* second transition state in the aqueous cleavage of the Si-H bond of SiH2(SiH3)-H (a cluster model of silicon) by OH⁻ with N(CH3)4⁺, 3 further explicit waters, etchant at 1 mol/L, its parts already together, associative path; at this point: Si-H breaks and H transfer: ωB97M-V/SMD//B3LYP-D4 Wiberg index of the scissile Si–H bond to the leaving group 0.22, IAO atomic charge at the Si centre 0.76 e, IAO partial charge of the leaving hydrogen atom -0.31 e
* first transition state in the aqueous oxidation of the Si-H bond of SiH(SiH3)2-H (a cluster model of silicon) by HO2⁻, 6 further explicit waters, etchant at 1 mol/L, multistep oxidation; at this point: Si-O forms: ωB97M-V/SMD//B3LYP-D4 Wiberg index of the scissile Si–H bond to the leaving group 0.94, IAO atomic charge at the Si centre 0.28 e, IAO partial charge of the leaving hydrogen atom -0.14 e, WBI of the forming Si–O bond 0.15
* the intermediate in the aqueous cleavage of the Si-H bond of Si(SiH3)(SnH3)(OH)-H (a cluster model of SiGeSn) by HF2⁻, 3 further explicit waters, etchant at 1 mol/L, associative path; at this point: adduct: ωB97M-V/SMD//B3LYP-D4 Wiberg index of the scissile Si–H bond to the leaving group 0.87, IAO atomic charge at the Si centre 1.10 e, IAO partial charge of the leaving hydrogen atom -0.18 e, Si–F Wiberg index for the newly created bond 0.48
* second transition state in the aqueous oxidation of the Si-H bond of SiH2(CH3)-H (a cluster model of hydrogen-rich SiC or SiCO) by HO2⁻, 3 further explicit waters, etchant at 1 mol/L, multistep oxidation; at this point: H-O forms, Si-H breaks, O-O breaks and H transfer: ωB97M-V/SMD//B3LYP-D4 Wiberg index of the scissile Si–H bond to the leaving group 0.53, IAO atomic charge at the Si centre 0.99 e, IAO partial charge of the leaving hydrogen atom -0.21 e
* second transition state in the aqueous oxidation of the Si-H bond of SiH2(GeH3)-H (a cluster model of SiGe) by H2O2 with F⁻, 3 further explicit waters, etchant at 1 mol/L, its parts already together, multistep oxidation; at this point: H-O forms, Si-H breaks, O-O breaks and H transfer: ωB97M-V/SMD//B3LYP-D4 Wiberg index of the scissile Si–H bond to the leaving group 0.65, IAO atomic charge at the Si centre 0.73 e, IAO partial charge of the leaving hydrogen atom -0.13 e
* the fourth transition state in the aqueous oxidation of the Si-H bond of SiH2(NH2)-H (a cluster model of hydrogen-rich nitride or polysilazane) by HO2⁻, 3 further explicit waters, etchant at 1 mol/L, multistep oxidation; at this point: H-O forms, Si-H breaks and O-O breaks: ωB97M-V/SMD//B3LYP-D4 (remark: probably too high, as this functional overestimates saddles with a long O-O bond) Wiberg index of the scissile Si–H bond to the leaving group 0.49, IAO atomic charge at the Si centre 1.12 e, IAO partial charge of the leaving hydrogen atom -0.19 e
* second transition state in the aqueous oxidation of the Si-H bond of Si(OSiH3)2(SiH3)-H (a cluster model of silicon's native oxide) by ClO⁻, 3 further explicit waters, etchant at 1 mol/L, multistep oxidation; at this point: H-O forms, Si-H breaks and O-Cl breaks: ωB97M-V/SMD//B3LYP-D4 Wiberg index of the scissile Si–H bond to the leaving group 0.60, IAO atomic charge at the Si centre 1.27 e, IAO partial charge of the leaving hydrogen atom -0.20 e